Simulation summary

formula  system  theory  remark  result
pristine Cu(100)  ordered monolayer of the thiol C11H24OS (R-SH → RS* + ½ H2, R = 11-hydroxyundecyl), molecules packed at 3.94 per nm², 1 to a cell  optB88-vdW on rev-vdW-DF2 geometries  this kind of calculation missed its lab check; without the metal adatoms that real thiolates bind; such changes were mostly too negative; noisy by about 0.05 eV  change in work function after coating (Δφ) -1.52 eV
a-SiOC with 9% C and no H, with a single Ga interstitial  q = +2, midgap Fermi level, mean over the most stable site in each supercell  DFT (r2SCAN)  not checked against measurements; the glass is a bond-switching model; charge or spin leaves the guest in some cells  E_sol (ref. bulk Ga) 3.30 eV; solution energy with a gas-phase Ga atom as reference 0.46 eV
tin-doped In2O3 (Ia-3) containing 9.5×10²⁰ cm⁻³ of substitutional Sn_In (3.12% of that sublattice)  neutral dopant in a periodic supercell, site coordinated by 6 O, undoped r2SCAN lattice parameters, site symmetry -3, without SOC  LAK on r2SCAN geometries  the same calculation in HSE06 missed its lab check; another form is close in energy, and other methods may prefer it  calculated Δ(EC − EV) on doping for the host-like band edges -0.042 eV
gaseous HfCp2Me⁺  singlet, cation of: bis(cyclopentadienyl)(methyl)hafnium  ωB97X-D3(BJ)  -  shortest Hf–C bond length (central atom to ligand) 2.209 Å; max. central atom-ligand distance d(Hf-C) 2.468 Å; θ(C-Hf-Cp) 111 deg; ∠(Cp_cent–Hf–Cp_cent) 138 deg